First-principles data

rev-vdW-DF2//r2SCAN+rVV10 gives the reaction RuCp2 → Ru(C5H5)* + C5H5* (RuCp2 = bis(cyclopentadienyl)ruthenium) on Ru(0001) surface covered by disordered RuO2 with 3.8 OH/nm² (Ru native-oxide model) (in-plane cell area 1.57 nm²) (remark: r2SCAN+rVV10 missed its lab check on barriers; a lower path may exist; a structure isn't fully relaxed; its electronic state is in doubt; one patch of a glass that a learned potential made; the saddle may be that of another motion) a reaction barrier from the adsorbed state of 1.65 eV and an ETS relative to the separated reactants of 0.75 eV.
rev-vdW-DF2//r2SCAN+rVV10 predicts that the reaction C2H5S* + H2O → EtSH + OH* at a full inhibitor layer of ethanethiol (bound by EtSH + OH* → C2H5S* + H2O; 3.3 per nm²) on amorphous HfO2 with 6.7 OH per 100 Å² of surface (in-plane cell area 1.19 nm²) (remark: r2SCAN+rVV10 missed its lab check on layers' densities and losses; one patch of a glass that a learned potential made; the reference surface relaxed to a lower form; the saddle may be that of another motion) has a reaction barrier from the adsorbed state of 0.64 eV and an ETS relative to the separated reactants of 0.07 eV.
ωB97M-V//r2SCAN+rVV10 predicts that the reaction O-H* + Ru(C6H6)(chd) → O-Ru(C6H6)(chd·H)* (Ru(C6H6)(chd) = (benzene)(1,3-cyclohexadiene)ruthenium) on m-ZrO2(-111) hydroxylated with 4.5 bridging OH nm⁻² (in-plane cell area 1.33 nm²) (remark: r2SCAN+rVV10 missed its lab check on barriers; a lower path may exist; the saddle may be that of another motion) has a reaction barrier from the adsorbed state of 1.22 eV and an ETS relative to the separated reactants of 0.11 eV.
rev-vdW-DF2//r2SCAN+rVV10 gives the reaction Ge-H* + SiHCl3 → Ge-Cl* + SiH2Cl2 on 2×1-reconstructed Ge(100) with both atoms of each dimer terminated by one H apiece (in-plane cell area 1.28 nm²) (remark: r2SCAN+rVV10 missed its lab check on barriers) a reaction barrier from the adsorbed state of 1.20 eV and an ETS relative to the separated reactants of 0.93 eV.
HSE06-D3(BJ)//r2SCAN+rVV10 predicts that the reaction Mo(CO)6 → Mo(CO)5* + CO on (2×1)-reconstructed Si(100) with each dimer capped by one NH2 and one H (NH2 groups all on the same side of the row) (in-plane cell area 1.18 nm²) (remark: r2SCAN+rVV10 missed its lab check on barriers) has a reaction barrier from the adsorbed state of 1.40 eV and an ETS relative to the separated reactants of 0.81 eV.
rev-vdW-DF2//r2SCAN+rVV10 gives the reaction MoCl5 → MoCl4* + Cl* at a full inhibitor layer of butylphosphonic acid (bound by BuPO3H2 → PC4H10O3* + ½ H2; 5.4 per nm²) on bare Co(0001) slab (in-plane cell area 1.47 nm²) (remark: not checked against measurements; a surface atom is drawn up, over an unknown barrier; from a constrained structure, not a true saddle; the adsorbed precursor is ionized, so this holds only at about one per cell; the true top may be higher) a reaction barrier from the adsorbed state of 4.53 eV.
RPBE//r2SCAN+rVV10 predicts that the reaction Ru(EtCp)2 → Ru(EtCp)* + EtCp* (Ru(EtCp)2 = bis(ethylcyclopentadienyl)ruthenium) on bare Cu(100) slab (in-plane cell area 1.01 nm²) (remark: r2SCAN+rVV10 missed its lab check on barriers; crowded by its periodic images) has a reaction barrier from the adsorbed state of 2.63 eV.
rev-vdW-DF2//r2SCAN+rVV10 predicts that the reaction [C4H9S]* + CCTBA → [C4H9S]Co2(CO)5(C6H10)* + CO (CCTBA = dicobalt hexacarbonyl tert-butylacetylene) at a full inhibitor layer of butanethiol (bound by BuSH → C4H9S* + ½ H2; 5.6 per nm²), less one molecule per cell, on bare TiN(100) (1.78 nm² cell) (remark: not checked against measurements; a structure isn't fully relaxed; from a constrained structure, not a true saddle; its electronic state is in doubt; the reference layer relaxed to a lower form) has a reaction barrier from the adsorbed state of 4.73 eV.
r2SCAN+rVV10 predicts that the reaction C5H7N2* + H2 → IMe + H* at a full inhibitor layer of 1,3-dimethylimidazol-2-ylidene (bound by IMe → C5H7N2* + ½ H2; 3.4 per nm²) on bare W(110) slab (in-plane cell area 1.48 nm²) (remark: this method missed its lab check on layers' densities and losses; the saddle may be that of another motion) has a reaction barrier from the adsorbed state of 0.36 eV, an ETS relative to the separated reactants of 0.31 eV and a largest Ea from a path minimum of 1.23 eV.
rev-vdW-DF2//r2SCAN+rVV10 gives the reaction Ru(C6H6)(chd·H)* + H2 → Ru(chd·H)(H2)* + C6H6 on amorphous MoO3 with 4.1 OH per nm² (a model of molybdenum's native oxide), carrying the product of O-H* + Ru(C6H6)(chd) → O-Ru(C6H6)(chd·H)* (in-plane cell area 1.46 nm²) (remark: not checked against measurements; a lower path may exist; from a constrained structure, not a true saddle; its electronic state is in doubt; one patch of a glass that a learned potential made; the precursor's own reaction is doubtful) a reaction barrier from the adsorbed state of 1.46 eV and an ETS relative to the separated reactants of 1.34 eV.
optB88-vdW//r2SCAN+rVV10 predicts that the reaction Ru(dmbd)(CO)3 → Ru(dmbd)(CO)2* + CO* (Ru(dmbd)(CO)3 = tricarbonyl(2,3-dimethylbutadiene)ruthenium) on clean c-TaN(100), distorted (in-plane cell area 1.54 nm²) (remark: r2SCAN+rVV10 missed its lab check on barriers; a lower path may exist; a structure isn't fully relaxed; an unconfirmed saddle; includes a rearrangement of the surface; its electronic state is in doubt; the adsorbed molecule has a nearly broken bond; the ideal slab's distortion is peculiar to this cell) has a reaction barrier from the adsorbed state of 0.86 eV.
r2SCAN+rVV10 predicts that the reaction MoO2(acac)* + H2 → (MoO2(acac)·H2)* (with its H-H bond parted) on product state of O-H* + MoO2(acac)2 → O-MoO2(acac)* + Hacac on a-TiO2 at 4.1 OH nm⁻² (in-plane cell area 1.46 nm²) (remark: not checked against measurements; one patch of a glass that a learned potential made; the precursor's own reaction is doubtful) has a reaction barrier from the adsorbed state of 2.10 eV and an ETS relative to the separated reactants of 1.97 eV.
optB88-vdW//r2SCAN+rVV10 gives the reaction RuCp2 → Ru(C5H5)* + C5H5* (opening one of the surface's Si-O bonds; RuCp2 = bis(cyclopentadienyl)ruthenium) on dried a-SiO2 with strained, exposed Si sites and 1.4 free OH/nm² (in-plane cell area 1.45 nm²) (remark: r2SCAN+rVV10 missed its lab check on barriers; an unconfirmed saddle; one patch of a glass that a learned potential made; the slab has a lower form) a reaction barrier from the adsorbed state of 0.98 eV and an ETS relative to the separated reactants of 0.04 eV.
optB88-vdW//r2SCAN+rVV10 predicts that the reaction C2H5O* + H2 → EtOH + H* at a full inhibitor layer of ethanol (bound by EtOH + OH* → C2H5O* + H2O; 3.4 per nm²) on amorphous WO3 with 4.1 OH per nm² (a model of tungsten's native oxide) (1.46 nm² cell) (remark: r2SCAN+rVV10 missed its lab check on layers' densities and losses; one patch of a glass that a learned potential made) has a reaction barrier from the adsorbed state of 2.06 eV, an ETS relative to the separated reactants of 1.92 eV, an energy change of reaction from isolated reactants to adsorbed products of 1.06 eV, an overall energy change of reaction from isolated reactants to isolated products of 1.27 eV and a reaction energy for desorption of the gaseous product of 0.21 eV.
ωB97M-V//r2SCAN+rVV10 predicts that the reaction O-H* + Ru(cymene)(chd) → O-Ru(chd)(cymene·H)* (Ru(cymene)(chd) = (1,3-cyclohexadiene)(p-cymene)ruthenium) on amorphous Ta2O5 with 4.7 OH per nm² (1.27 nm² cell) (remark: r2SCAN+rVV10 missed its lab check on barriers; a lower path may exist; one patch of a glass that a learned potential made; the slab has a lower form) has a reaction barrier from the adsorbed state of 1.79 eV and an ETS relative to the separated reactants of 0.16 eV.
HSE06-D3(BJ)//r2SCAN+rVV10 predicts that the reaction Mo(CO)6 → Mo(CO)5* + CO on Si0.5Ge0.5(100), with OH on each dimer's Si and H on its Ge, on alternate sides of the row (1.22 nm² cell) (remark: r2SCAN+rVV10 missed its lab check on barriers; one random arrangement of the alloy) has a reaction barrier from the adsorbed state of 1.31 eV and an ETS relative to the separated reactants of 0.62 eV.